reaction Al(CH3)3* → Al(CH3)2* + CH3* on Al/Ni-terminated NiAl(110) precovered with 2.4 dmap per nm², 1.64 nm² cell, dmap: 1-dimethylamino-2-propoxide; RPBE//rev-vdW-DF2 (remark: the layer has a lower arrangement that the search missed; the saddle has no imaginary mode on a rigid slab; it binds differently on the clean surface; the clean surface's cell may differ in width); coverage-induced shift of the transition-state energy from its clean-surface value, both relative to the gas phase 1.04 eV
reaction Ru(dmpd)2* → Ru(dmpd)* + dmpd* on Ru(0001) precovered with 7.5 NH per nm², 1.59 nm² cell, dmpd: 2,4-dimethylpentadienyl; r2SCAN+rVV10//rev-vdW-DF2 (remark: the same calculation in rev-vdW-DF2 missed its lab check on clean surfaces' barriers; the layer has a lower arrangement that the search missed; the saddle has no imaginary mode on a rigid slab; the clean surface's value is doubtful; the clean surface was searched harder than the layer; the saddle is mainly another motion than the bond's breaking; it binds differently on the clean surface); coverage-induced shift of the transition-state energy from its clean-surface value, both relative to the gas phase 2.66 eV
reaction Rh(EtCp)(chd)* → Rh(cyclo[CH2CHCHCHCHCH])(EtCp)* + H* on Rh(211) precovered with 7.3 CO per nm², 1.78 nm² cell, chd: 1,3-cyclohexadiene; optB88-vdW//rev-vdW-DF2 (remark: the same calculation in rev-vdW-DF2 missed its lab check on clean surfaces' barriers; the barrier may be far too high, as the path may not begin at the reactant's lowest pose; the barrier may be too low, as DFT didn't follow the whole path; it binds differently on the clean surface); coverage-induced shift of the transition-state energy from its clean-surface value, both relative to the gas phase 1.98 eV
MoO2Br2* → MoO2Br* + Br* on Mo(321) already carrying 12.6 × 10¹⁴ NH/cm², surface cell area 1.11 nm²; optB88-vdW//rev-vdW-DF2 (remark: the same calculation in rev-vdW-DF2 missed its lab check on clean surfaces' barriers; the clean surface's value is doubtful); coverage-induced shift of the transition-state energy from its clean-surface value, both relative to the gas phase 2.67 eV
AlH(CH3)2* → Al(CH3)2* + H* on Al/Rh-terminated RhAl(110) with 3.0 preadsorbed CH2CHCH2 per nm², surface cell area 1.01 nm²; rev-vdW-DF2 (remark: this method missed its lab check on clean surfaces' barriers; the clean surface's value is doubtful); coverage-induced shift of the transition-state energy from its clean-surface value, both relative to the gas phase 0.15 eV
surface reaction of adsorbed Si2H6 with adsorbed F, giving adsorbed SiH3SiH2 and HF, on Si-terminated C54-TiSi2(111) carrying 15.4 pre-adsorbed F per nm², surface cell area 1.36 nm²; rev-vdW-DF2 (remark: this method missed its lab check on clean surfaces' barriers; the layer has a lower arrangement that the search missed; the surface itself rearranges; the layer rearranges into a lower form than its reference; may include a further rebuilding of the surface; it binds differently on the clean surface); coverage-induced shift of the transition-state energy from its clean-surface value, both relative to the gas phase 0.64 eV
reaction Ir(CH2CHCHCH2)(Cp)* → Ir(CH2CHCHCH2)* + (Cp)* on Ir(111) precovered with 5.6 NH per nm², surface cell area 1.61 nm²; optB88-vdW//rev-vdW-DF2 (remark: the same calculation in rev-vdW-DF2 missed its lab check on clean surfaces' barriers; the layer has a lower arrangement that the search missed; counts from the reactant's rearranged layer; the top may be too high, as its layer is in a higher form than the reactant's; the search may have missed a lower arrangement of the layer; DFT didn't follow the whole path; it binds differently on the clean surface; the clean surface's value is doubtful); coverage-induced shift of the transition-state energy from its clean-surface value, both relative to the gas phase 1.48 eV
the reaction Si3H8* + Br* → SiH3SiH2SiH2* + HBr* on Si-terminated tetragonal MoSi2(112) precovered with 6.5 Br per nm², 1.24 nm² cell; r2SCAN+rVV10//rev-vdW-DF2 (remark: the same calculation in rev-vdW-DF2 missed its lab check on clean surfaces' barriers; the layer has a lower arrangement that the search missed; the barrier may be too high, as the path starts above the reactants' lowest state; the surface itself rearranges; the layer rearranges into a higher form than its reference, and a lower one may exist); coverage-induced shift of the transition-state energy from its clean-surface value, both relative to the gas phase 1.66 eV